chromium oxide hydroxide (CrO(OH)) (space group R3m, No. 160) by r2SCAN+rVV10, at 0 K, by one route -> spontaneous electric polarisation (P_s) 30.2 μC/cm²
MoO3·H2O (space group P2_1, No. 4) by r2SCAN+rVV10, at 0 K, by one route -> spontaneous electric polarisation (P_s) 36.3 μC/cm²
sodium hexahydroxostannate(IV) (Na2Sn(OH)6) (space group R-3, No. 148) by r2SCAN+rVV10, at 0 K, by one route -> spontaneous electric polarisation (P_s) 0.0 μC/cm²
BiDyOS2 (space group P4/nmm, No. 129) by r2SCAN, at 0 K, by one route -> spontaneous electric polarisation (P_s) 0.0 μC/cm²
NbI3Cl2 (space group Imm2, No. 44) by r2SCAN+rVV10, at 0 K, by one route -> spontaneous electric polarisation (P_s) 26.7 μC/cm²
BiLiTe2 (space group Fdd2, No. 43) by r2SCAN+D4, at 0 K, by one route -> spontaneous electric polarisation (P_s) 36.8 μC/cm²
H3OF (space group Cc, No. 9) by r2SCAN+rVV10, at 0 K, by one route -> spontaneous electric polarisation (P_s) 40.9 μC/cm²
calcium bromide chloride (CaBrCl) (space group Pbca, No. 61) by r2SCAN+rVV10, at 0 K, by one route -> spontaneous electric polarisation (P_s) 0.0 μC/cm²